{"formula": "(111)-oriented bixbyite In₂O₃ with a bare surface", "case": "surface In atom (bonded to 5 O, and to O of the adsorbate; 1.0 Å below the adsorbate-free surface's top heavy atom; one of 2 alike) beside intact adsorbed acetylacetone (enol), coverage 0.56 per nm²", "xc": "PBEsol ΔSCF on r2SCAN+rVV10 geometries", "remark": "its calibration, in a metal, may not carry over; at best metastable, as a reacted form is lower", "In 3d5/2 BE (vs. E_vac of the adsorbate-free surface, one-point calibration to experiment) [eV]": 449.40}